DFT results

Q: What does HSE06 on r2SCAN geometries give for a Zn atom (neighbours O at 1.86, 1.95 and 2.10 Å; H at 1.69 Å; nearest metal Zn at 2.70 Å; 1.69 Å from the defect) at an O vacancy holding one H (charge 0; as H on metal; the missing O was bonded to 1 In and 3 Zn; nearest metals Zn at 1.9 Å, Zn at 2.1 Å, Zn at 2.3 Å, In at 2.5 Å and Ga at 3.7 Å) in a-InGaZnO4 obtained at a quenching rate of 270 K ps⁻¹ (remark: not checked against measurements; a learned potential made the glass; the structure isn't a minimum in HSE06; the isotropic part lacks core polarization; this form is never the stable one in HSE06)?
A: The isotropic HFCC of ⁶⁷Zn is 14.5 MHz, the smallest-magnitude principal value of the ⁶⁷Zn hyperfine tensor is 13.5 MHz, the ⁶⁷Zn HFC tensor principal value of intermediate magnitude is 13.7 MHz and the ⁶⁷Zn HFC tensor principal value of greatest magnitude is 16.4 MHz.

Q: What does r2SCAN give for a Zn atom (neighbours O at 1.94, 1.97, 1.98, 2.16 and 2.37 Å; nearest metal Zn at 2.91 Å; 4.36 Å from the defect) at an O vacancy holding one H (charge 0; as H on metal; the missing O was bonded to 1 In, 1 Ga and 2 Zn; nearest metals Ga at 1.9 Å, Zn at 2.0 Å, Zn at 2.3 Å, In at 2.8 Å and Ga at 3.6 Å) in amorphous In-Ga-Zn oxide (In:Ga:Zn = 1:3:6) (remark: not checked against measurements; a learned potential made the glass; it may ionize in a larger cell; the isotropic part lacks core polarization; this form is never the stable one in HSE06)?
A: The isotropic HFCC of ⁶⁷Zn is 23.7 MHz, the smallest-magnitude principal value of the ⁶⁷Zn hyperfine tensor is 22.4 MHz, the ⁶⁷Zn HFC tensor principal value of intermediate magnitude is 22.8 MHz and the ⁶⁷Zn HFC tensor principal value of greatest magnitude is 25.9 MHz.